Q: What does r2SCAN give for an O atom (bonded to 1 In, 1 Ga and 1 Zn; 3.18 Å from the defect) at an O vacancy (charge 0; the missing O was bonded to 1 Ga and 2 Zn; nearest metals Ga at 1.4 Å, Zn at 1.6 Å, Zn at 2.4 Å, Zn at 3.2 Å and In at 3.5 Å) in low-density non-crystalline InGaZnO4 (mass density 5.24 g/cm³) (remark: not checked against measurements; a learned potential made the glass; with the core hole its sign may differ)?
A: The initial-state O 1s core-level shift (CLS) from the mean O binding energy in the defect-free film is -0.60 eV and the ΔE_B(O 1s, initial state) with respect to the same site in the defect-free cell is -0.04 eV.